First-principles data

baddeleyite-type HfO2, Ba–F defect pair (Ba_Hf–F_O), charge 0, spin 1/2, on the O site with 3 Hf at a mean 2.08 Å, about C1 symmetry, nucleus: F with 2 Hf at 2.06 to 2.19 Å and 1 Ba at 2.40 Å, part of the defect, 4.95 Å from the atom with the most spin by PBEsol on HSE06 geometries (remark: this charge is never the stable one) => integrated spin magnetization in the atom's Voronoi volume 0.000 electrons
4H-SiC, antisite C on the Si sublattice adjacent to Si-site vanadium, 4H polytype, charge 0, spin 1/2, on the quasi-cubic site of Si and the quasi-cubic site of Si, about C1 symmetry, nucleus: Si with 4 C at 1.87 to 1.89 Å, 3.06 Å from the atom with the most spin by r2SCAN on HSE06 geometries => integrated spin magnetization in the atom's Voronoi volume 0.011 electrons